We ran BEEF-vdW on v_Au⁰ in CuAuCa2 (space group P4/mmm, no. 123) (32-atom host supercell, chemical potentials taken from the elemental phases) (remark: doubtful: it includes the strain energy of another functional's geometry) and found that its ΔEf is 1.7 eV.
We ran r²SCAN+rVV10 on a 2D slab of TlF (space group Pbcm, no. 57) (number of layers: 1) and found that its cleavage energy Ecl is 0.3 J/m2.